{"formula": "InGaZnO4 in a low-density amorphous state at 5.24 g/cm³", "case": "Ga atom (bonded to 4 O; 3.83 Å from the defect) at an O vacancy holding one H (charge -1; as H on metal; the missing O was bonded to 1 In, 1 Ga and 1 Zn; nearest metals Ga at 1.8 Å, Zn at 2.1 Å, In at 2.3 Å, Zn at 2.9 Å and Zn at 3.2 Å)", "xc": "DFT (r2SCAN)", "remark": "such values missed their lab check; a learned potential made the glass; it may ionize in a larger cell; metals trap two of the electrons, and in HSE06 such forms are almost never as stable as charge +1", "C_Q (e²qQ/h) of ⁷¹Ga [MHz]": 11.1, "η_Q": 0.28}